Simulation summary

When rhombohedral K3SbSe4 in R3c, rhombohedral is calculated with HSE06, the calculated band gap is 2.4 eV.
We ran r²SCAN on rhombohedral Pd4Zn intermetallic in R-3m, rhombohedral and found that its calculated band gap is 0.0 eV.